DFT results

Formula	Space group	Method	Electron-phonon interaction constant lambda	Conduction-electron mean free path at 300 K [nm]
ScHf3N4	Pm-3m	PBEsol	0.524	8.139
L12 YAl3	-	PBEsol	0.241	18.41
CaPd7	Fm-3m	r2SCAN	0.281	7.578
CuAl7	Fmmm	PBEsol	0.465	13.51